An H on metal at interstitial H (charge -1) in a-InGaZnO4 (cooling rate 3 K/ps) was studied in r2SCAN (remark: such values missed their lab check, which had only other elements; a learned potential made the glass; most sites include a lasting rearrangement of the glass; most sites probably have a lower form), where its ²H C_Q magnitude (mean of 31 sites) equals 0.053 MHz, its lowest absolute value of C_Q(²H) across 31 sites equals 0.027 MHz, its magnitude of the ²H NQCC C_Q, highest of 31 sites equals 0.089 MHz, its 1σ spread in the magnitude of C_Q(²H) across 31 sites equals 0.017 MHz, its average of abs(C_Q) for hydrogen-2 over the 7 sites where it is bound to 1 Ga and 1 Zn equals 0.067 MHz and its average absolute quadrupolar coupling constant C_Q of H-2, 3 sites bonded to 1 In equals 0.055 MHz.